Computed values

MoTe2 in P21/m, r2SCAN structure, axes b < a < c by DFT (r2SCAN) (remark: without dispersion, so weakly bound layers or chains may lie too far apart) => mean Fermi velocity 2.61 ×10⁵ m/s
Ni2 Sc2 Sn1 in P4/mbm, No. 127, r2SCAN lattice parameters and atomic positions by DFT (PBEsol) => mean Fermi velocity 4.46 ×10⁵ m/s
B3 Ru7 in P63mc, No. 186, r2SCAN lattice parameters and atomic positions by LAK => mean Fermi velocity 2.17 ×10⁵ m/s
cubic perovskite BaNbO3 in Pm-3m, No. 221, r2SCAN lattice parameters and atomic positions by DFT (r2SCAN) => mean Fermi velocity 6.81 ×10⁵ m/s
TaB in Cmcm, r2SCAN structure, axes c < a < b by DFT (r2SCAN) => mean Fermi velocity 7.83 ×10⁵ m/s
rocksalt ScBi in Fm-3m, No. 225, r2SCAN lattice parameters and atomic positions by DFT (PBEsol) (remark: without dispersion, so weakly bound layers or chains may lie too far apart) => mean Fermi velocity 6.49 ×10⁵ m/s
Mo1 Ni3 in Pmmn, No. 59, r2SCAN-relaxed structure, a < c < b by hybrid DFT (HSE06) => mean Fermi velocity 4.79 ×10⁵ m/s
Ta3AlC2 MAX phase, r2SCAN lattice parameters and atomic positions by hybrid DFT (HSE06) (remark: this method found a gap on its coarse mesh, which may be false) => mean Fermi velocity 5.67 ×10⁵ m/s
Al3 Hf2 in Fdd2, No. 43, relaxed using the r2SCAN functional, c the shortest axis and b the longest by r2SCAN with spin–orbit coupling => mean Fermi velocity 4.39 ×10⁵ m/s
Ni4 Sc1 Sn1 in F-43m, No. 216, r2SCAN lattice parameters and atomic positions by LAK => mean Fermi velocity 2.87 ×10⁵ m/s
Ag1 P1 Pt5 in P4/mmm, No. 123, r2SCAN lattice parameters and atomic positions by LAK (remark: the lattice has imaginary phonons at 295 K in one or more functionals) => mean Fermi velocity 5.77 ×10⁵ m/s
B2 LiHg, r2SCAN lattice parameters and atomic positions by LAK => mean Fermi velocity 13.0 ×10⁵ m/s